r²SCAN+rVV10 gives a free-standing (101) film of 8 cation layers cut from polar orthorhombic (Pca21) ZrO2 (polar axis c, with 1 × (O replaced by NH) on each face per 37 Å² cell) (remark: not checked against measurements; it may have no barrier to the lower form; only metastable) a percentage change from bulk in the separation of cation layers 7 and 8 (labelled from the positively polarised face) of -10.6 %.
r²SCAN+rVV10 predicts that a free-standing (101) film of 8 cation layers cut from polar orthorhombic (Pca21) HfO2 (polar axis c, bare) (remark: this method missed its lab check; it may have no barrier to the lower form; only metastable) has a percentage change from bulk in the separation of cation layers 7 and 8 (labelled from the positively polarised face) of -11.8 %.
r²SCAN+rVV10 gives a freestanding (01$\bar{1}$2)-oriented α-Ga$_{2}$O$_{3}$ (corundum structure, R$\bar{3}$c) film 14 cation layers thick (bare slab, Miller indices for a 5.0 × 5.0 × 13.4 Å cell) (remark: this method missed its lab check) a percent change in the distance between cation planes 7 and 8 with respect to the bulk (counting inward from each surface and averaging the two) of -0.3 %.
r²SCAN+rVV10 predicts that a substrate-free Hf$_{0.5}$Zr$_{0.5}$O$_{2}$ film with a thickness of 8 cation layers, cut parallel to the (011) plane of the polar Pca21 crystal (polar c axis, alternating Hf and Zr planes, relaxed in-plane lattice parameters, as-cut areas used, clean surfaces labeled by the as-cut polarization) (remark: this method missed its lab check; the film left that phase as it relaxed, and what it became depends on the search) has a percentage change from bulk in the separation of cation layers 7 and 8 (labelled from the positively polarised face) of -38.5 %.